Calculations on Ti(i) in 4H-SiC (4H polytype, charge 0, spin 1, about Cs symmetry, nucleus: Si with 4 C at 1.87 to 1.98 Å and 1 Ti at 2.40 Å, 2.4 Å from the atom with the most spin) with HSE06 (remark: the ground state is unsure; the isotropic part lacks core polarization) yield a ²⁹Si HFC A_xx (principal value of smallest magnitude) of 13.6 MHz, a ²⁹Si principal hyperfine coupling constant (intermediate in magnitude) of 16.1 MHz and a largest-magnitude principal value of the ²⁹Si hyperfine tensor of 17.2 MHz.
With HSE06, we obtain for a F(O)-V(Si) pair in low quartz (SiO2) (charge 0, spin 1/2, about C1 symmetry, nucleus: Si with 4 O at 1.61 to 1.65 Å, 1.65 Å from the atom with the most spin) (remark: the isotropic part lacks core polarization) a ²⁹Si HFC A_xx (principal value of smallest magnitude) of 41.2 MHz, a ²⁹Si principal hyperfine coupling constant (intermediate in magnitude) of 44.7 MHz and a largest-magnitude principal value of the ²⁹Si hyperfine tensor of 45.2 MHz.
Calculations on Zn on Si's site next to a vacancy of Si in diamond cubic Si (Fd-3m) (charge -1, spin 1/2, about Cs symmetry, nucleus: Si with 4 Si at 2.36 to 2.38 Å, 4.01 Å from the atom with the most spin) with HSE06 (remark: the isotropic part lacks core polarization) yield a ²⁹Si HFC A_xx (principal value of smallest magnitude) of -9.81 MHz, a ²⁹Si principal hyperfine coupling constant (intermediate in magnitude) of -10.1 MHz and a largest-magnitude principal value of the ²⁹Si hyperfine tensor of -16.1 MHz.
Calculations on Cu(Si) in zinc-blende SiGe (F-43m) (an ordered alloy, charge -2, spin 1/2, about Cs symmetry, nucleus: Si with 4 Ge at 2.41 Å, 5.88 Å from the atom with the most spin, mean of 2 alike) with HSE06 (remark: the isotropic part lacks core polarization) yield a ²⁹Si HFC A_xx (principal value of smallest magnitude) of -23.6 MHz, a ²⁹Si principal hyperfine coupling constant (intermediate in magnitude) of -24.6 MHz and a largest-magnitude principal value of the ²⁹Si hyperfine tensor of -37.8 MHz.
Calculations on a vacancy of N in Si2N2O (Cmc21) (charge 0, spin 1/2, about C1 symmetry, nucleus: Si with 1 O at 1.63 Å and 2 N at 1.72 to 1.75 Å, 3.22 Å from the atom with the most spin) with HSE06 (remark: a lower, rearranged state exists; the state is in doubt; the isotropic part lacks core polarization) yield a ²⁹Si HFC A_xx (principal value of smallest magnitude) of -328 MHz, a ²⁹Si principal hyperfine coupling constant (intermediate in magnitude) of -330 MHz and a largest-magnitude principal value of the ²⁹Si hyperfine tensor of -391 MHz.
With HSE06, we obtain for Ti(i) in β-Si3N4 (charge 0, spin 1, about Ci symmetry, nucleus: Si with 4 N at 1.72 to 1.76 Å, 2.8 Å from the atom with the most spin, mean of 2 alike) (remark: this charge is never the stable one; the isotropic part lacks core polarization) a ²⁹Si HFC A_xx (principal value of smallest magnitude) of 1.76 MHz, a ²⁹Si principal hyperfine coupling constant (intermediate in magnitude) of 4.84 MHz and a largest-magnitude principal value of the ²⁹Si hyperfine tensor of 5.26 MHz.